Computed values

compound; system; method; remark; result
splitting of Al(CH3)2Cl* into Al(CH3)Cl* + CH3* on the mixed aluminum/iridium-terminated IrAl(110) surface; -; optB88-vdW//rev-vdW-DF2; this method puts whole depositions too far uphill; reaction energy (each species adsorbed separately) -0.23 eV
Al0.67Sc0.33N (wurtzite), Gd content 4.17% of cation sites; σ = 0, Al30Sc16Gd2N48 SQS (one configuration), lowest path found for P reversal of 48 f.u., no constraint on the path; LDA; not checked against measurements; switching barrier 59.9 meV per formula unit